DFT results

With r²SCAN+rVV10 with HSE06 band edges, we obtain for Hf3Al3C5(0001) on TiS3(001) (remark: this method failed a lab check: a barrier's change between two metals on one substrate) an n-SBH of 0.12 eV and a p-SBH of 0.96 eV.

Calculations on Fe4N(110) on BiFeO3(11-20) with r²SCAN+rVV10 with HSE06 band edges (remark: this method failed a lab check: a barrier's change between two metals on one substrate) yield an n-SBH of 1.67 eV and a p-SBH of 1.71 eV.